At the DFT (PBEsol) level, Ti4TaNbRu6 (Amm2) shows a mean separation ⟨d⟩ between niobium and its 8 closest neighbors of 2.685 Å.